Calculated properties

At the DFT (r2SCAN) level, PdRb2H6 [Fm-3m, #225] (biaxial ε_∥ = +0.5%, (001) plane) shows a strain energy of 0.072 meV atom⁻¹ and an avg. in-plane stress (+ = tension) of 0.132 GPa.
According to PET-OMAD-S (machine-learned potential), A15 Mo3Si (-3% [001] uniaxial strain) has a strain energy of 18.92 meV atom⁻¹ and an applied uniaxial stress (σ > 0 for tension) of -14.62 GPa.
According to CHGNet 0.3.0 (machine-learned potential), AlCr2ScO6 [R3, #146] (+1.6% strain along the [0001] axis, no transverse cell relaxation) has a strain energy of 1.810 meV atom⁻¹ and an applied uniaxial stress (σ > 0 for tension) of 3.487 GPa.
According to WC, PbBa4SeI2 [P2/m, #10] ((001)-plane biaxial strain: -4.5%, cell clamped out of plane) has a strain energy of 30.95 meV atom⁻¹ and an avg. in-plane stress (+ = tension) of -2.988 GPa.
According to vdW-DF3-opt2, gray As (+2% [1-100] uniaxial strain) has a strain energy of 2.213 meV atom⁻¹ and an applied uniaxial stress (σ > 0 for tension) of 1.672 GPa.
According to PET-MAD-S 1.6 (machine-learned potential), Co6HfGe6 [P6/mmm, #191] (biaxial ε_∥ = -0.8%, (10-10) plane) has a strain energy of 2.044 meV atom⁻¹ and an avg. in-plane stress (+ = tension) of -3.260 GPa.
According to r2SCAN+D3(BJ), PdN2F14 [I4/m, #87] (biaxial ε_∥ = +3%, (001) plane) has a strain energy of 0.723 meV atom⁻¹ and an avg. in-plane stress (+ = tension) of 0.679 GPa.
At the r2SCAN+D3(BJ) level, Na2H16SO12 [P-1, #2] ((001)-plane biaxial strain: +2.25%, cell clamped out of plane) (remark: doubtful: the cell isn't fully relaxed) shows a strain energy of 1.728 meV atom⁻¹ and an avg. in-plane stress (+ = tension) of 1.426 GPa.
According to PET-MAD-S 1.6 (machine-learned potential), Cd3Hg2ZnTe6 [Cm] (-3% biaxial strain in the (001) plane) has a strain energy of 12.93 meV atom⁻¹ and an avg. in-plane stress (+ = tension) of -2.056 GPa.
According to PET-OMat-S (machine-learned potential), NbNaS2 [P-6m2, #187] ((0001)-plane biaxial strain: -3%, cell clamped out of plane) has a strain energy of 21.74 meV atom⁻¹ and an avg. in-plane stress (+ = tension) of -6.714 GPa.
According to SevenNet-l3i5 (machine-learned potential), α′-Ag3In [Pm-3m] (-1.2% uniaxial strain along [110]) has a strain energy of 0.217 meV atom⁻¹ and an applied uniaxial stress (σ > 0 for tension) of -0.317 GPa.
According to DFT (PBEsol), BaMgAu [P-62m] (+3% uniaxial strain along [11-20]) has a strain energy of 0.773 meV atom⁻¹ and an applied uniaxial stress (σ > 0 for tension) of 0.251 GPa.
At the MACE-MPA-0 (machine-learned potential) level, Fe3AlN4 [R3m] (+1.2% biaxial strain in the (0001) plane) shows a strain energy of 2.707 meV atom⁻¹ and an avg. in-plane stress (+ = tension) of 3.483 GPa.
At the GFN1-xTB (tight binding) level, Ru8W [I4/mmm, #139] ([001], [110] shear strain component = +1.5%) shows a strain energy of 1.884 meV atom⁻¹ and a tangential stress of 2.764 GPa.
At the PET-OMat-S (machine-learned potential) level, HfCo2Si2 [I4/mmm, #139] (+1% [110] uniaxial strain) shows a strain energy of 1.176 meV atom⁻¹ and an applied uniaxial stress (σ > 0 for tension) of 2.768 GPa.
At the hybrid DFT (HSE06) level, Mg2TiO4 [Imma] (-2.4% biaxial strain in the (010) plane, other dimensions held) (remark: doubtful: two programs disagree under PBEsol) shows a strain energy of 15.17 meV atom⁻¹.
At the PET-OMat-S (machine-learned potential) level, Al4Co4TaTi3 [Pmm2, #25] (biaxial ε_∥ = -0.5%, (001) plane) shows a strain energy of 0.350 meV atom⁻¹ and an avg. in-plane stress (+ = tension) of -0.790 GPa.
At the rSCAN level, cubic perovskite SrSiO3 (biaxial ε_∥ = -1.5%, (001) plane) shows a strain energy of 5.576 meV atom⁻¹ and an avg. in-plane stress (+ = tension) of -5.957 GPa.
According to DFT (PBEsol), Al2GaInP2SbAs [Cm, #8] (biaxial ε_∥ = -1%, (010) plane) has a strain energy of 1.997 meV atom⁻¹ and an avg. in-plane stress (+ = tension) of -1.332 GPa.
At the DFT (r2SCAN) level, RuCu3Al8 [C222] (+2.4% biaxial strain in the (010) plane) (remark: doubtful) shows a strain energy of 7.248 meV atom⁻¹.
According to DFT (PBEsol), AlIn3NAs3 [P3m1, #156] (biaxial ε_∥ = +1.2%, (0001) plane) has a strain energy of 2.686 meV atom⁻¹ and an avg. in-plane stress (+ = tension) of 1.509 GPa.
At the optB88-vdW level, NbP2 [C2/m, #12] ((001)-plane biaxial strain: +3%, cell clamped out of plane) shows a strain energy of 30.13 meV atom⁻¹ and an avg. in-plane stress (+ = tension) of 9.062 GPa.
According to SevenNet-l3i5 (machine-learned potential), NbHf2AlO8 [I-4m2, #119] (biaxial ε_∥ = -1.6%, (001) plane) has a strain energy of 6.911 meV atom⁻¹ and an avg. in-plane stress (+ = tension) of -5.701 GPa.
At the EAM (force field) level, Pd2Ta5 [I4/mmm, #139] (+2.4% [100] uniaxial strain) shows a strain energy of 3.085 meV atom⁻¹ and an applied uniaxial stress (σ > 0 for tension) of 2.449 GPa.